optB88-vdW gives a germanium atom occupying a silicon lattice site (site 1 of 2) in strontium lanthanum silicide Sr3LaSi8 (space group R32) (1 out of 16) (remark: doubtful: it includes the strain energy of another functional's geometry) a substitution energy of -0.1 eV.
rigid-ion Morse (force field) predicts that MgZnSiO4 (space group Imma) has a Voigt–Reuss–Hill shear modulus of 102.8 GPa, a Young's modulus E in the Hill approximation of 261.1 GPa, a Poisson's ratio (Hill) of 0.270, a polycrystalline longitudinal sound velocity of 8.493 km/s, a S-wave velocity of the polycrystalline material of 4.766 km/s and an elastic Debye temperature θD of 744.8 K.